Calculated properties

a mean-field microkinetic model on r2SCAN+rVV10//rev-vdW-DF2 (worse than guessing on published processes) gives thermal Ir ALD on Ir(111) with [Ir(hfac)(CO)2] as precursor and HCOOH as co-reactant (doses: 10 Pa for 2 s then 100 Pa for 10 s, with 5 s purges, hfac: hexafluoroacetylacetonate) (remark: this model missed its lab check; the model has no sink for the precursor's carbon, so any that stays limits growth; self-limited growth, with solid C favoured; not yet steady) a net areal density of Ir atoms added per cycle at 300 °C of 0.25 atoms/nm².